Calculated properties

| Crystal | System | Functional | Remark | ΔE$_{ads}$ relative to the clean surface (positive = weaker adsorption) [eV] |
|---|---|---|---|---|
| adsorbed CH$_{3}$CHOH on Ir(111) (cyclopentadienyl precoverage 1.9 nm⁻²) | slab area 1.61 × 10⁻¹⁴ cm² per cell | r²SCAN+rVV10//rev-vdW-DF2 | the same calculation in rev-vdW-DF2 missed its lab check on clean surfaces; the layer has a lower arrangement that the search missed; the clean surface's cell may differ in width | 0.19 |
| NH$_{2}$NH* on dmpd-precovered Ru(0001) (1.3 dmpd/nm²) | 1.59 nm² cell, dmpd: 2,4-dimethylpentadienyl | RPBE//rev-vdW-DF2 | the same calculation in rev-vdW-DF2 missed its lab check on clean surfaces; the clean surface's cell may differ in width | 0.32 |